{"formula": "low-density a-InGaZnO4 model with ρ = 5.53 g·cm⁻³", "case": "O atom (bonded to 1 In, 1 Ga and 1 Zn; to 2 In, 1 Ga and 1 Zn without the defect; 3.95 Å from the defect) at interstitial H (charge +1; as a hydroxyl; nearest metals In at 2.6 Å, In at 2.6 Å, Ga at 2.8 Å, Zn at 3.1 Å and In at 3.1 Å)", "xc": "r2SCAN", "remark": "such values missed their lab check; a learned potential made the glass; includes a lasting rearrangement of the glass", "quadrupole coupling C_Q of ¹⁷O [MHz]": 4.15, "field-gradient asymmetry η": 0.83}